DFT results

InPuSn2Br8 [P2/m, No. 10] by r²SCAN+rVV10 → site moments (Pu) 4.82 μB
Ag2CuRhF6 [P21/c] by r2SCAN → elastic constant (C11) 113 GPa, elastic constant (C12) 85.6 GPa, elastic constant (C13) 89.5 GPa, elastic constant (C22) 97.6 GPa, elastic constant (C23) 78.1 GPa, elastic constant (C33) 110 GPa
CsCl-type LiPd [Pm-3m] by r2SCAN → states at the Fermi level per eV per atom of its element (Pd 4d) 0.25
Mg14GaSi [P-6m2, No. 187] by r2SCAN → reflectance (450 nm) 86 %, reflectance (550 nm) 86 %, reflectance (633 nm) 86 %, reflectance (650 nm) 86 %